First-principles data

hexagonal GaTe (space group P63/mmc) by r2SCAN+D3 -> computed minimum vertical gap of the isolated monolayer minus its band gap 0.51 eV, ionisation energy of a free-standing layer 5.50 eV, vacuum level offset ΔE_vac between the two sides of an isolated layer 0.00 eV, computed ΔE_g (free-standing 1L − bulk) 1.29 eV, net magnetic moment per unit area of a freestanding monolayer 0 μB per nm²
ordered HfSe1.5S1.5 (space group Pm) by optB88-vdW -> computed minimum vertical gap of the isolated monolayer minus its band gap 0.12 eV, ionisation energy of a free-standing layer 5.447 eV, vacuum level offset ΔE_vac between the two sides of an isolated layer 0.13 eV, computed ΔE_g (free-standing 1L − bulk) 0.15 eV, net magnetic moment per unit area of a freestanding monolayer 0 μB per nm²
MnGeI4 (space group C2/m) by r2SCAN+rVV10 -> computed minimum vertical gap of the isolated monolayer minus its band gap 0.13 eV, ionisation energy of a free-standing layer 5.95 eV, vacuum level offset ΔE_vac between the two sides of an isolated layer 0.00 eV, computed ΔE_g (free-standing 1L − bulk) 0.11 eV, net magnetic moment per unit area of a freestanding monolayer 0 μB per nm²
α-Bi2Se3 by r2SCAN+D4 -> computed minimum vertical gap of the isolated monolayer minus its band gap 0.35 eV, ionisation energy of a free-standing layer 6.19 eV, vacuum level offset ΔE_vac between the two sides of an isolated layer 0.00 eV, computed ΔE_g (free-standing 1L − bulk) 0.52 eV, net magnetic moment per unit area of a freestanding monolayer 0 μB per nm²
Si2Se (space group Cmcm), orbitals: Se Si by r2SCAN+rVV10 -> computed minimum vertical gap of the isolated monolayer minus its band gap 0.00 eV, ionisation energy of a free-standing layer 4.91 eV, vacuum level offset ΔE_vac between the two sides of an isolated layer 0.00 eV, computed ΔE_g (free-standing 1L − bulk) 0.25 eV, net magnetic moment per unit area of a freestanding monolayer 0 μB per nm²
ZnSb2Te4 (space group R-3m) by r2SCAN+rVV10 -> computed minimum vertical gap of the isolated monolayer minus its band gap 0.33 eV, ionisation energy of a free-standing layer 4.735 eV, vacuum level offset ΔE_vac between the two sides of an isolated layer 0.00 eV, computed ΔE_g (free-standing 1L − bulk) 0.42 eV, net magnetic moment per unit area of a freestanding monolayer 0 μB per nm²
AlGeTe3 (space group P-31m) by r2SCAN+D4 -> computed minimum vertical gap of the isolated monolayer minus its band gap 0.10 eV, ionisation energy of a free-standing layer 5.53 eV, vacuum level offset ΔE_vac between the two sides of an isolated layer 0.00 eV, computed ΔE_g (free-standing 1L − bulk) 0.21 eV, net magnetic moment per unit area of a freestanding monolayer 0 μB per nm²
VS3 (space group P2_1/m) by r2SCAN+rVV10 -> computed minimum vertical gap of the isolated monolayer minus its band gap 0.29 eV, ionisation energy of a free-standing layer 5.26 eV, vacuum level offset ΔE_vac between the two sides of an isolated layer 0.00 eV, computed ΔE_g (free-standing 1L − bulk) 0.13 eV, net magnetic moment per unit area of a freestanding monolayer 0 μB per nm²
WSeS (space group P-3m1) by optB88-vdW -> computed minimum vertical gap of the isolated monolayer minus its band gap 0.00 eV, ionisation energy of a free-standing layer 5.702 eV, vacuum level offset ΔE_vac between the two sides of an isolated layer 0.72 eV, computed ΔE_g (free-standing 1L − bulk) 0.81 eV, net magnetic moment per unit area of a freestanding monolayer 0 μB per nm²
Si2Te (space group P-1) by r2SCAN+D4 -> computed minimum vertical gap of the isolated monolayer minus its band gap 0.31 eV, ionisation energy of a free-standing layer 4.73 eV, vacuum level offset ΔE_vac between the two sides of an isolated layer 0.00 eV, computed ΔE_g (free-standing 1L − bulk) 0.65 eV, net magnetic moment per unit area of a freestanding monolayer 0 μB per nm²
InAsSe (space group C2/m) by r2SCAN+rVV10 -> computed minimum vertical gap of the isolated monolayer minus its band gap 0.08 eV, ionisation energy of a free-standing layer 5.329 eV, vacuum level offset ΔE_vac between the two sides of an isolated layer 0.00 eV, computed ΔE_g (free-standing 1L − bulk) 0.13 eV, net magnetic moment per unit area of a freestanding monolayer 0 μB per nm²
FeTaSe3 (space group P2_1/m) by r2SCAN+rVV10 -> computed minimum vertical gap of the isolated monolayer minus its band gap 0.04 eV, ionisation energy of a free-standing layer 5.36 eV, vacuum level offset ΔE_vac between the two sides of an isolated layer 0.00 eV, computed ΔE_g (free-standing 1L − bulk) 0.11 eV, net magnetic moment per unit area of a freestanding monolayer 0 μB per nm²